DFT results

Formula  System  Method  Remark  Lost infrared intensity, normalised to one cell and quoted for a single line of matching height [km/mol]
α-cristobalite SiO2(101) with 4.9 single silanols per nm²  loss peak (mostly the O-H stretch of weakly hydrogen-bonded OH bonded to Si; the lower in wavenumber of 2 such) in the infrared difference spectrum (after less before, reacting groups only, field normal to the surface, 20 cm-1 line width) of the step O-H* + HfCp2Me2 → O-Hf(C5H5)2Me* + CH4, 1.6 nm² cell  r2SCAN+rVV10  not checked against measurements; the product may have lower forms  34